Crystal & Space group & Case & Theory & Result \\
\hline
Sc$_{3}$Ga & - & (10-10) surface slab, ≈11 Å thick, Sc → Fe substitution at the outermost Sc sites & PBEsol & average distance from each atom to its closest neighbor 2.664 Å; thickness d from the bottommost to the topmost atom 7.559 Å; substituent–host NN distance in the slab 2.489 Å \\
(110)-oriented cubic BaNiSn surface & P2$_{1}$3 & 9.7-Å-thick slab & r2SCAN & average distance from each atom to its closest neighbor 2.646 Å; extent of the slab's atomic coordinates along the surface normal 8.847 Å; minimum atomic pair distance r$_{min}$ 2.436 Å \\
(001)-oriented tetragonal ZrNiSi surface & I4/mmm & 12.9-Å-thick slab & r2SCAN & average distance from each atom to its closest neighbor 2.483 Å; extent of the slab's atomic coordinates along the surface normal 10.49 Å; minimum atomic pair distance r$_{min}$ 2.355 Å \\
Sn & - & (110) film, about 8 Å thick, with Ge for the outermost Sn & PBEsol & average distance from each atom to its closest neighbor 2.956 Å; thickness d from the bottommost to the topmost atom 7.016 Å; substituent–host NN distance in the slab 2.798 Å \\